Calculated properties

* low-density a-InGaZnO4 (ρ = 5.53 g/cm³), O atom (bonded to 3 In; 3.17 Å from the defect) at an O vacancy holding one H (charge -1; as H on metal; the missing O was bonded to 2 In and 1 Zn; nearest metals Zn at 1.7 Å, In at 1.7 Å, In at 2.3 Å, Zn at 3.2 Å and In at 3.3 Å): r2SCAN (remark: not checked against measurements; a learned potential made the glass; metals trap two of the electrons, and in HSE06 such forms are almost never as stable as charge +1; without the cell's charged background, about 0.2 eV higher per unit of positive charge; with the core hole its sign may differ) O 1s binding energy shift in the initial-state approximation, relative to the O mean in the pristine film -0.82 eV, initial-state O 1s core-level binding energy shift relative to the same atom in the defect-free structure -0.23 eV